First-principles data

ZrN (P6_3/mmc, no. 194), -1% [0001] uniaxial strain by rev-vdW-DF2 (remark: doubtful) → mean magnitude of the group velocity on the Fermi surface 4.690 10⁵ m/s
YIn3 (Pm-3m), at 10 GPa by DFT-PBE (remark: doubtful) → mean magnitude of the group velocity on the Fermi surface 6.719 10⁵ m/s